{"formula": "O vacancy occupied by two H in amorphous In-Ga-Zn oxide with In:Ga:Zn = 5:1:3", "case": "6 sampled sites that can trap electrons, Fermi level at the conduction band minimum", "xc": "DD-PBE0", "remark": "a learned potential made the glass; not checked against measurements", "share of sites most stable in charge state +2 [%]": 100}
{"formula": "doubly H-occupied O vacancy in amorphous indium zinc oxide (In/Zn = 2/1)", "case": "7 sampled sites that can trap electrons, Fermi level at the conduction band minimum", "xc": "HSE06 (relaxed in HSE06)", "remark": "a learned potential made the glass; not checked against measurements", "share of sites most stable in charge state +2 [%]": 100}
{"formula": "oxygen vacancy in amorphous indium–gallium oxide (In:Ga atomic ratio 2:1)", "case": "30 sampled sites that can trap electrons, Fermi level at the conduction band minimum", "xc": "DD-PBE0", "remark": "a learned potential made the glass; not checked against measurements", "share of sites most stable in charge state +2 [%]": 60, "share of sites most stable in charge state 0 [%]": 40}
{"formula": "(2H)_O in low-density a-InGaZnO₄ (density 5.53 g/cm³)", "case": "8 sampled sites that can trap electrons, Fermi level at the conduction band minimum", "xc": "HISS", "remark": "a learned potential made the glass; not checked against measurements", "share of sites most stable in charge state +2 [%]": 50, "share of sites most stable in charge state 0 [%]": 50}
{"formula": "oxygen vacancy in amorphous indium–zinc oxide (In:Zn atomic ratio 1:2)", "case": "26 sampled sites that can trap electrons, Fermi level at the conduction band minimum", "xc": "HSE06", "remark": "a learned potential made the glass; not checked against measurements", "share of sites most stable in charge state +2 [%]": 81, "share of sites most stable in charge state 0 [%]": 19}
{"formula": "an O vacancy in amorphous In-Ga-Zn oxide (In:Ga:Zn = 5:1:6)", "case": "27 sampled sites that can trap electrons, Fermi level at the conduction band minimum", "xc": "r2SCAN", "remark": "a learned potential made the glass; not checked against measurements", "share of sites most stable in charge state +2 [%]": 89, "share of sites most stable in charge state 0 [%]": 11}
{"formula": "O vacancy in amorphous In–Ga–Zn–O with a cation ratio In:Ga:Zn of 1:2:1", "case": "32 sampled sites that can trap electrons, Fermi level at the conduction band minimum", "xc": "r2SCAN", "remark": "a learned potential made the glass; not checked against measurements", "share of sites most stable in charge state +2 [%]": 53, "share of sites most stable in charge state 0 [%]": 47}
{"formula": "O vacancy occupied by two H in amorphous In-Ga-Zn oxide with In:Ga:Zn = 1:1:2", "case": "8 sampled sites that can trap electrons, Fermi level at the conduction band minimum", "xc": "HSE06 (relaxed in HSE06)", "remark": "a learned potential made the glass; not checked against measurements", "share of sites most stable in charge state +2 [%]": 88, "share of sites most stable in charge state 0 [%]": 12}
{"formula": "an O vacancy holding two H in amorphous In-Ga oxide (In:Ga = 1:2)", "case": "8 sampled sites that can trap electrons, Fermi level at the conduction band minimum", "xc": "HSE06", "remark": "a learned potential made the glass; not checked against measurements", "share of sites most stable in charge state +2 [%]": 88, "share of sites most stable in charge state 0 [%]": 12}
{"formula": "O vacancy occupied by two H in amorphous In-Ga-Zn oxide with In:Ga:Zn = 1:3:2", "case": "8 sampled sites that can trap electrons, Fermi level at the conduction band minimum", "xc": "HISS", "remark": "a learned potential made the glass; not checked against measurements", "share of sites most stable in charge state +2 [%]": 50, "share of sites most stable in charge state 0 [%]": 50}
{"formula": "O vacancy in amorphous In–Ga–Zn–O with a cation ratio In:Ga:Zn of 10:1:1", "case": "25 sampled sites that can trap electrons, Fermi level at the conduction band minimum", "xc": "DD-PBE0", "remark": "a learned potential made the glass; not checked against measurements", "share of sites most stable in charge state +2 [%]": 72, "share of sites most stable in charge state 0 [%]": 28}
{"formula": "an O vacancy in amorphous In-Ga-Zn oxide (In:Ga:Zn = 3:2:1)", "case": "32 sampled sites that can trap electrons, Fermi level at the conduction band minimum", "xc": "HSE06", "remark": "a learned potential made the glass; not checked against measurements", "share of sites most stable in charge state +2 [%]": 84, "share of sites most stable in charge state 0 [%]": 16}